| Formula | Space group | Case | Functional | Result |
|---|---|---|---|---|
| (001)-oriented TiZrSi surface | I4/mmm | 7.3 Å thick | hybrid DFT (HSE06) | computed band gap 0.00 eV |
| W2Ir3Co3 | P-6m2 | neutral Ir-on-Co antisite, 24-atom cell | DFT (r2SCAN) | average DOS within approximately ±0.4 eV of the Fermi level 0.508 states/eV per atom; spin polarization near the Fermi level -0.54 %; highest spin magnetic moment among all atomic sites 1.448 μ_B |